| Crystal | Symmetry | System | Method | Result | expt. |
|---|---|---|---|---|---|
| SiI2 | P-3m1 | - | r2SCAN+D4 | cell volume per atom 34.7 Å3/atom | - |
| SrGe2B2O8 | Pnma | - | r2SCAN | clamped-ion permittivity ε_∞ computed with the r2SCAN functional 2.90 | - |
| Zr2HS3Br3 | Cm | - | HSE06 | calculated lowest direct bandgap 2.05 eV | - |
| ZnNH | P213 | - | r2SCAN+D4 | cell volume per atom 11.4 Å3/atom | - |
| Na2BaO2 | P-3m1 | - | r2SCAN with spin-orbit coupling | valence-band-edge spin splitting calculated with r²SCAN 0.000 meV; Rashba parameter at the VBM (r2SCAN) 0.00 eV Å; r2SCAN spin splitting at the conduction band minimum 0.000 meV; Rashba coupling strength α_R at the bottom of the conduction band in r2SCAN 0.00 eV Å; ΔE_valley (VBM, r2SCAN) 0.000 meV | - |
| delafossite CuInO2 | - | - | HSE06 | high-frequency relative permittivity 4.34; wavenumber of the lowest optical phonon at the Γ point 126 cm^-1; maximum phonon frequency ω_max at Γ (with NAC) 721 cm^-1 | - |
| YCuAs2 | P4/nmm | element: As | r2SCAN, with a core hole | mean As 3d5/2 BE (with core hole) 40.36 eV; span of 3d5/2 XPS binding energies over all arsenic sites 0.35 eV | - |
| AcPbBi2 | P4/mmm | - | isotropic Eliashberg theory in PBEsol | superconducting transition temperature from isotropic Eliashberg theory 3.0 K | - |
| KNa2BN2 | I4/mmm | - | HSE06 | calculated lowest direct bandgap 3.49 eV | - |
| PrGaO3 | Pnma | - | r2SCAN | cell volume per atom 11.7 Å3/atom | - |
| Mg2PdSb | Fm-3m | - | PBEsol | ρ 6.02 g/cm3; Fermi-level density of states 0.36 per eV per atom | - |
| scheelite-type CaZnF4 | - | - | r2SCAN | Debye sound velocity 2.30 km s⁻¹; maximum speed of sound in any direction 5.92 km s⁻¹; speed of the slowest acoustic mode in its slowest direction 0.77 km s⁻¹; Z_ac (polycrystalline) 20.1 MRayl; Cahill minimum thermal conductivity κ_min at 300 K 0.85 W/(m·K) | - |
| monoclinic WO3 | P21/c | - | r2SCAN, of the electrons alone, at long wavelengths | refractive index n 2.308; birefringence 0.319 | refractive index 2.5 (single crystal, 298 K, mean of principal indices, modified Chaulnes method), size of the birefringence 0.42 (single crystal, 298 K, maximum birefringence, modified Chaulnes method) |
| tetragonal RbCdF3 | - | - | r2SCAN | ρ 4.95 g/cm3; E_hull (compound itself excluded from the hull) -14 meV atom⁻¹; E_coh per atom 3.60 eV per atom | RbCdF3 (perovskite (cubic), Pm-3m): density 4.971 g/cm³ (298 K, X-ray) |
| Mg2Zn2Mo5N9 | R3m | - | PBEsol | cell volume per atom 9.8 Å3/atom | - |
| Zr2Nb2MoAl | Ama2 | - | PBEsol | ρ 7.36 g/cm3; Fermi-level density of states 1.12 per eV per atom | - |